formula	system	theory	remark	result
amorphous InGaZnO4 of low density (5.53 g/cm³)	O atom (neighbours In at 2.15 Å (which has 5 O), In at 2.21 Å (5 O), In at 2.28 Å (5 O), In at 2.28 Å (5 O)), defect-free, quenched sample 8, 1 eV broadening, energy scale calibrated to ZnO's measured peak	r2SCAN with a full core hole	not checked against measurements; a learned potential made the glass	O K-edge absorption cross section at the 1st of 3 peaks 0.90 Mb; O K-edge absorption cross section at the 2nd of 3 peaks 0.82 Mb; O K-edge absorption cross section at the 3rd of 3 peaks 0.47 Mb
amorphous Ga-Zn-O with Ga:Zn = 5:1	O atom (neighbours Ga at 1.81 Å (which has 4 O), Ga at 1.93 Å (5 O), Zn at 1.97 Å (4 O); 2.85 Å from the defect) at an O vacancy (charge +2; the missing O was bonded to 2 Ga and 1 Zn; nearest metals Ga at 1.6 Å, Ga at 2.4 Å, Zn at 2.8 Å, Ga at 3.4 Å and Ga at 3.6 Å), spectral broadening 1 eV, measured ZnO peak used as the energy calibration standard	r2SCAN with a full core hole	not checked against measurements; a learned potential made the glass	O K-edge absorption cross section at the 1st of 3 peaks 1.42 Mb; O K-edge absorption cross section at the 2nd of 3 peaks 0.49 Mb; O K-edge absorption cross section at the 3rd of 3 peaks 0.50 Mb
amorphous In-Zn-O with In:Zn = 1:2	mean spectrum of 8 random O atoms, pristine, quenched model 5, 1 eV broadening, energies calibrated against the measured ZnO peak	r2SCAN with a full core hole	not checked against measurements; a learned potential made the glass	O K-edge absorption cross section at the 1st of 2 peaks 0.87 Mb; O K-edge absorption cross section at the 2nd of 2 peaks 0.77 Mb